First-principles data

Within r2SCAN, IrMn2Ru [P4/mmm, No. 123] is found to have an interband ε2 (0.5 eV) of 37, an interband ε2 (0.75 eV) of 36, an interband ε2 (1 eV) of 32, an interband ε2 (1.25 eV) of 29, an interband ε2 (1.5 eV) of 36 and an interband ε2 (2 eV) of 41.